Simulation summary

SrHfIr2Al in I-4m2, (1 0 0) surface, d_slab = 4.2 Å by r2SCAN -> density of states N(E) averaged over approximately E_F ± 0.2 eV 0.743 states/eV per atom
YGaF6 in Fm-3m, (0 0 1) surface, d_slab = 8.1 Å by r2SCAN+D3(BJ)-ATM -> conduction band minimum below the vacuum level 3.18 eV
Ba2SrCl6 in Immm, (1 1 0) surface, d_slab = 8.2 Å by HISS -> computed VBM–CBM gap 7.13 eV
CaHf3N4 in P63/mmc by HSE12s -> density of states N(E) averaged over approximately E_F ± 0.4 eV 0.201 states/eV per atom
Ag2TeS2Se in Cmc21 by MS1 (remark: doubtful: it includes the strain energy of another functional's geometry) -> formation energy per atom 0.03 eV per atom
ZrSnTe3S, freestanding sheet by r2SCAN -> density of states N(E) averaged over approximately E_F ± 0.4 eV 0.224 states/eV per atom
GdLa2O3, film with its surfaces parallel to the (10-10) planes, ≈9-Å-thick layer with the outermost La substituted by Lu, indices in the ordered crystal's lattice basis by PBEsol -> magnetic moment per atom 1.19 μB/atom
CoPt3Ni2 in Cmmm by PBEsol+SOC -> density of states N(E) averaged over approximately E_F ± 0.4 eV 1.373 states/eV per atom, largest single-site spin moment (m_max) 1.847 μB, maximum magnitude of the site-projected orbital moment 0.087 μB
ULa2O6 in P-3m1, (11-20) surface, 7.8 Å film by HSE06 -> surface formation energy 0.89 J/m^2
GeI2 in P-3m1, freestanding sheet, 1L by HSE06 -> computed min. direct gap 3.228 eV
Y2Pd4Ga3Ge in P-4m2 by r2SCAN -> density of states N(E) averaged over approximately E_F ± 0.4 eV 0.461 states/eV per atom
AsSe2 in C2/m, freestanding sheet, 2 layers thick by r2SCAN+D3(BJ) -> computed min. direct gap 1.464 eV
ScGeTaO6 in P42nm, (1 0 0) surface, d_slab = 9.3 Å by HSEsol -> conduction band minimum below the vacuum level 4.68 eV
TiNb2Mo5 in I4/mmm by r2SCAN -> volume 16.2 Å^3/atom
Ba4Na4Se3SF4 in I4mm by PET-MAD-S 1.6 (machine-learned potential) -> formation energy per atom -2.66 eV per atom
Ga3S4 in I41/amd, point defect Cd(Ga) (4-fold site), 1 in every 12 substituted by HSE06 (remark: doubtful: it includes the strain energy of another functional's geometry) -> energy of substitution -0.82 eV
Sc8MnFeAl6 in I4/mmm by PBEsol -> formation energy per atom -0.38 eV per atom
In2Ga3Al2P7 in R3m, point defect Ge(Al) (site 1 of 2), doped with 25% germanium by r2SCAN -> unit-cell parameter a 3.976 Å, c-axis lattice parameter 67.41 Å, ⟨d⟩ from the doped site to its 4 NNs 2.373 Å, lattice volume change on a per-atom basis 0.528 %
Sr5BiAs2 in Fmmm, point defect Ge(As), 1 in every 8 substituted by SOGGA11 (remark: doubtful: it includes the strain energy of another functional's geometry) -> energy of substitution 1.46 eV
ordered In0.5Al0.5Se in C2/c, (0 1 0) surface, d_slab = 12.1 Å by HISS -> computed VBM–CBM gap 0.98 eV
TiNb2WAl12 in Cmm2, point defect H(i)⁰, pure-element reservoirs, 48-atom supercell by PBEsol -> ΔE_f 0.41 eV
Ru2RhAl3 in P4/mmm, neutral Al vacancy (next to 8 Ru), 24-atom cell by r2SCAN -> average nearest-neighbor outward relaxation at the defect site -0.053 Å, largest displacement of a host atom 0.053 Å
NaCuMnSe2 in Cm, point defect Br(Se) (next to 1 Cu and 3 Mn), 1 in every 12 substituted by r2SCAN (remark: doubtful: the result may have an error that comes from the set-up or the analysis) -> ⟨d⟩ from the doped site to its 4 NNs 2.864 Å
SrPd3Si in P4/nmm, point defect V(Pd)⁰ (9-fold site), pure-element reservoirs, 40-atom supercell by LDA (remark: doubtful: it includes the strain energy of another functional's geometry) -> ΔE_f 1.52 eV